Tl3SbTe3 (R3m)
functional: PET-MAD-S 1.6 (machine-learned potential)
formation energy: -0.30 eV/atom

Pb2TiSnO6 (P4mm), ε_biax = +1.2% in the (110) plane
functional: PBEsol
atomic volume: 13.2 Å³ per atom

TaWCo6 (P-6m2), ε_biax = +1.5% in the (11-20) plane
functional: PBEsol
cell parameter a: 5.115 Å
unit-cell edge length c: 4.130 Å
theoretical density: 12.91 g/cm³
mean NN distance: 2.448 Å
minimum distance from Co to its nearest neighbors: 2.395 Å
longest Co bond length in the first coordination shell: 2.696 Å

MnCoS (P-43m)
functional: PBEsol
mean density of states in a window of roughly ±0.4 eV centred on EF: 0.792 states/eV per atom
DOS spin polarization near EF: 32.54 %
largest local magnetic moment (spin contribution): 3.468 Bohr magnetons

YSc2In2N5 (R-3m)
functional: r2SCAN
atomic volume: 12.5 Å³ per atom

MoSi2-type AlAu2
functional: revPBE
mean density of states in a window of roughly ±0.2 eV centred on EF: 0.234 states/eV per atom
mean Fermi velocity ⟨vF⟩: 11.85 10⁵ m/s

La2MnAuAl6 (P4mm)
functional: PBE
largest local magnetic moment (spin contribution): 3.300 Bohr magnetons

SnSiO4 (Cc), +2.4% uniaxial strain parallel to [010]
functional: PBEsol
electron effective mass: 0.56 m₀

NaZnHCl2 (Pmmm), 15 GPa
functional: PBEsol
theoretical band gap: 1.92 eV

Fe (iron) (Im-3m), body-centred cubic before optimization
functional: TPSS
magnetization M: 2.19 Bohr magnetons per atom
observed: saturation moment per atom = 2.22 μB (bulk)

Cs3Bi2Br9 (P-3m1), +4.5% uniaxial strain along [1-100]
functional: r2SCAN
electron effective mass: 0.44 m₀

TaNb3O8 (Cmmm), +1.8% shear strain between [010] and [100]
functional: PET-OMAD-S (machine-learned potential)
elastic strain energy: 0.450 meV/atom
τ: 0.741 GPa

CdZn2Se3 (P3m1), ordering with P3m1 symmetry, 17% of pairs unlike
functional: r2SCAN
total energy with respect to the P3m1 configuration with 33% unlike-atom pairs: -0.241 meV/atom

GaInB2N4 (Cm)
functional: GW (G₀W₀@PBE)
theoretical band gap: 3.07 eV

Ga2Al2PAs3 (Cm)
functional: HSE06@PBE
theoretical band gap: 1.84 eV

1T-hafnium diselenide (P-3m1)
functional: LDA
elastic tensor component C44: 15.56 GPa
Poisson's ratio νH in the Hill approximation: 0.204

ScAl2BN4 (P3m1)
functional: PBE
directional harmonic mean hole mass ⟨1/mh*⟩⁻¹: 1.025 m₀

hexagonal close-packed aluminum, ε_biax = -1.6% in the (0001) plane
functional: PBE
cell parameter a: 2.811 Å
unit-cell edge length c: 4.750 Å
theoretical density: 2.756 g/cm³
mean NN distance: 2.811 Å
minimum distance from Al to its nearest neighbors: 2.811 Å
longest Al bond length in the first coordination shell: 2.877 Å
observed: unstrained Al (cubic, Fm-3m): density = 2.7 g/cm³ (293 K)

Mn3Co6Ga2Sb (P-3m1)
functional: PBEsol
remark: doubtful: the average over energy may be far from the value at the Fermi level itself, and can even change the other way
DOS spin polarization near EF: 47.89 %

GeSn2N4 (Pm)
functional: HSE06@PBE
theoretical band gap: 1.41 eV

Ti4H5 (P-42m), +3% biaxial strain in the (001) plane
functional: PBEsol
atomic volume: 9.0 Å³ per atom

Cr2PbGeI2, two-dimensional (2D) nanosheet
functional: PBE
remark: doubtful
workfunction: 4.53 eV

AuLiAl4 (Cccm)
functional: revPBE
mean density of states in a window of roughly ±0.4 eV centred on EF: 0.333 states/eV per atom

wurtzite gallium arsenide (P63mc)
functional: PBE
lowest zone-center optical phonon frequency (negative if imaginary): 54.98 cm-1